Calculated properties

Task: estimate the optB88-vdW//rev-vdW-DF2 result for the step in which adsorbed RhCl(PF3)2 and adsorbed Al react to give adsorbed Rh(PF3)2 and adsorbed AlCl on Rh(100) (remark: the same calculation in rev-vdW-DF2 missed its lab check; a bond is so stretched that an adsorbate may be little more than its pieces; the barrier may be far too high, as the path may not begin at the reactant's lowest pose).
Answer: energy barrier measured from the isolated adsorbed reactants 0.42 eV

Q: What does RPBE//rev-vdW-DF2 give for the reaction Hf(CH3O)(MeCp)2(CH3)* + H* → Hf(CH3O)(MeCp)(CH3)* + MeCpH* on Si-terminated HfSi(210) (axes b < c < a) (MeCpH: 1-methylcyclopentadiene) (remark: the path may rise further; only an estimate, as no saddle converged)?
A: The energy barrier measured from the isolated adsorbed reactants is 1.59 eV.

Q: What does rev-vdW-DF2 give for the reaction NH3* + F* → NH2* + HF* on Ru(0001) precovered with 13.8 O per nm² (1.02 nm² cell) (remark: this method missed its lab check on clean surfaces' barriers; the layer rearranges into a higher form than its reference, and a lower one may exist)?
A: The energy barrier measured from the isolated adsorbed reactants is 0.45 eV, the activation energy of the reverse reaction from the separately adsorbed products is 0.74 eV and the difference in gas-referenced transition-state energy between the covered and clean surfaces (covered − clean) is 1.68 eV.

Q: What does rev-vdW-DF2 give for the Al(CH3)2ClF + RuF4 → Ru(CH3)F4 + Al(CH3)ClF reaction with all species adsorbed on Al/Ru-terminated RuAl(110) (remark: this method missed its lab check; an adsorbate has partly split; only an estimate, as no saddle converged; further bonds break past the saddle)?
A: The energy barrier measured from the isolated adsorbed reactants is 1.08 eV.

Task: estimate the RPBE//rev-vdW-DF2 result for the reaction Ir(EtCp)(chd)* + O* → Ir(chd)* + cyclo[C(CH2CH3)(O)CHCHCHCH]* on Ir(100) (chd: 1,3-cyclohexadiene) (remark: an adsorbed state has a lower form, perhaps behind a barrier; DFT didn't follow the whole path).
Answer: energy barrier measured from the isolated adsorbed reactants 0.67 eV

Task: estimate the optB88-vdW//rev-vdW-DF2 result for the reaction TiCpCl3* + H* → TiCpCl2* + HCl* on Si-terminated C54-TiSi2(111) precovered with 13.9 H per nm² (1.36 nm² cell) (remark: the same calculation in rev-vdW-DF2 missed its lab check on clean surfaces' barriers; the surface itself rearranges; may include a further rebuilding of the surface).
Answer: energy barrier measured from the isolated adsorbed reactants 1.51 eV

Q: What does r2SCAN+rVV10//rev-vdW-DF2 give for the elementary step NH2(ads) + O(ads) → NH(ads) + OH(ads) on the Al-terminated (10-11) surface of Ni2Al3 (remark: the same calculation in rev-vdW-DF2 missed its lab check)?
A: The energy barrier measured from the isolated adsorbed reactants is 1.26 eV.

Q: What does r2SCAN+rVV10//rev-vdW-DF2 give for the surface step MoBr4* + H* → MoBr3* + HBr* on the Mo/Si-terminated (110) surface of tetragonal MoSi2 (remark: the same calculation in rev-vdW-DF2 missed its lab check; the saddle is only one stage's, and another may be higher; DFT didn't follow the whole path; the saddle is mainly another motion than the bond's breaking)?
A: The energy barrier measured from the isolated adsorbed reactants is 1.99 eV.

Q: What does r2SCAN+rVV10//rev-vdW-DF2 give for the surface reaction H2O(ads) + O(ads) → 2 OH(ads) on Si/Ti-terminated Ti5Si3(0001) (remark: the same calculation in rev-vdW-DF2 missed its lab check; run without spin, with rev-vdW-DF2's change with spin added; the program warned about an electronic state; an adsorbed atom has sunk below the surface; the barrier may be too low, as DFT didn't follow the whole path)?
A: The energy barrier measured from the isolated adsorbed reactants is 0.91 eV.

Task: estimate the r2SCAN+rVV10//rev-vdW-DF2 result for the reaction ZrBr4* + AlI3* → AlBrI3* + ZrBr3* on Al-terminated D023-ZrAl3(110) (remark: the same calculation in rev-vdW-DF2 missed its lab check; further bonds break past the saddle).
Answer: energy barrier measured from the isolated adsorbed reactants 1.80 eV

Task: estimate the r2SCAN+rVV10//rev-vdW-DF2 result for the reaction HfCpN* + H* → HfN* + CpH* on Hf/N-terminated HfN(100) (remark: the same calculation in rev-vdW-DF2 missed its lab check; the saddle is only one stage's, and another may be higher; DFT didn't follow the whole path).
Answer: energy barrier measured from the isolated adsorbed reactants 2.32 eV

Q: What does rev-vdW-DF2 give for Al(CH3)3* + NiCl2* → Al(CH3)3Cl* + NiCl* on NiAl(100) (Al termination) (remark: this method missed its lab check; only an estimate, as no saddle converged; further bonds break past the saddle)?
A: The energy barrier measured from the isolated adsorbed reactants is 0.21 eV.

Task: estimate the r2SCAN+rVV10//rev-vdW-DF2 result for the reaction WCl6* + BH2* → WCl5* + BH2Cl* on W(110) (remark: the same calculation in rev-vdW-DF2 missed its lab check; only an estimate, as no saddle converged; further bonds break past the saddle).
Answer: energy barrier measured from the isolated adsorbed reactants 0.02 eV

Task: estimate the r2SCAN+rVV10//rev-vdW-DF2 result for the reaction Mo(PhEt)2* + O* → Mo(PhEt)* + cyclo[C(CH2CH3)CHCH(O)CHCHCH]* on Mo(111) (PhEt: ethylbenzene) (remark: the same calculation in rev-vdW-DF2 missed its lab check; an adsorbate's ring lies on the surface, and has nearly left its metal; the barrier may be far too high, as the path may not begin at the reactant's lowest pose; only an estimate, as no saddle converged).
Answer: energy barrier measured from the isolated adsorbed reactants 0.49 eV

Q: What does RPBE//rev-vdW-DF2 give for the surface reaction of adsorbed Al(CH3)2ClI with adsorbed Cu, giving adsorbed Al(CH3)ClI and Cu(CH3), on the mixed Al/Cu-terminated (101) face of θ-CuAl2?
A: The energy barrier measured from the isolated adsorbed reactants is 1.40 eV.

Task: estimate the optB88-vdW//rev-vdW-DF2 result for the reaction of adsorbed SiI with adsorbed H to give adsorbed HI and adsorbed Si on the (110) surface of CoSi2 terminated by both Co and Si (remark: the same calculation in rev-vdW-DF2 missed its lab check; only an estimate, as no saddle converged).
Answer: energy barrier measured from the isolated adsorbed reactants 1.59 eV

Q: What does rev-vdW-DF2 give for the reaction MoCl5* + SiI3* → MoCl4* + SiClI3* on Si-terminated Mo5Si3(110) (remark: this method missed its lab check; the saddle has no imaginary mode on a rigid slab; further bonds break past the saddle)?
A: The energy barrier measured from the isolated adsorbed reactants is 0.96 eV.

Q: What does optB88-vdW//rev-vdW-DF2 give for the AlH(CH3)2I* + Cu* → Al(CH3)2I* + CuH* step on Al/Cu-terminated η2-phase CuAl(001) in the b < c < a axis setting (remark: the same calculation in rev-vdW-DF2 missed its lab check; the saddle is only one stage's, and another may be higher; the barrier may be too low, as DFT didn't follow the whole path; DFT didn't follow the whole path)?
A: The energy barrier measured from the isolated adsorbed reactants is 0.35 eV.